Computed values

Q: What does r2SCAN meta-GGA give for Ag2InMg3 (P4/mmm, no. 123)?
A: The width of the hyperbolic region is 0.00 eV and the average interband contribution to Im(ε) in the 800–2500 nm range is 45.

Q: What does r2SCAN meta-GGA give for Mg8Sr3Zn3 (Immm, no. 71)?
A: The width of the hyperbolic region is 0.00 eV and the average interband contribution to Im(ε) in the 800–2500 nm range is 47.